DFT results

formula & method & remark & result \\
\hline
Cr_Mo-V_Se defect pair in a free-standing 2H-MoSe2 monolayer & HSE06 & a hybrid suits the metal reservoir poorly; a lower bound, as the guest's own compounds aren't counted; not checked against measurements & energy of formation when neutral, molybdenum-rich, taking chromium from its bcc crystal 2.68 eV; energy of formation when neutral, selenium-rich, taking chromium from its bcc crystal 1.52 eV \\
S-site NH substitutional in a freestanding trigonal-prismatic (2H) MoS2 monolayer & rev-vdW-DF2 & a lower bound, as the guest's own compounds aren't counted; not checked against measurements & formation energy of the neutral defect under Mo-rich conditions, with N from N2 gas and H from H2 gas -1.20 eV; formation energy of the neutral defect under S-rich conditions, with N from N2 gas and H from H2 gas 0.14 eV \\
P on Se's site in free-standing monolayer 1T-PtSe2 & rev-vdW-DF2 & not checked against measurements & formation energy when neutral (from black P and solid Se) 0.83 eV \\
Al substitutional at the S site of freestanding single-layer 2H-WS2 & HSE06 & a lower bound, as the guest's own compounds aren't counted; not checked against measurements & formation energy at q = 0 under tungsten-rich conditions with face-centered cubic aluminum as the Al source 2.79 eV; formation energy at q = 0 under sulfur-rich conditions with face-centered cubic aluminum as the Al source 4.16 eV \\